With DFT-r2SCAN, we obtain for Ca2NbMoO6 (100) in #14 a surface energy of 1.47 J/m².